Computed values

Formula & Space group & System & Method & Remark & Anisotropic component (A∥ − A$_{iso}$)/2 of the ⁹¹Zr hyperfine tensor [MHz] \\
\hline
monoclinic ZrO2 & P21/c & La on Zr's site next to N on O's site, charge +3, spin 1/2, on the O site with 3 Zr at a mean 2.09 Å, about C1 symmetry, nucleus: Zr with 7 O at 2.04 to 2.31 Å, 3.08 Å from the atom with the most spin & r²SCAN on HSE06 geometries & the isotropic part lacks core polarization; in a test radical the isotropic part was over 25% off the all-electron value & -2.46 \\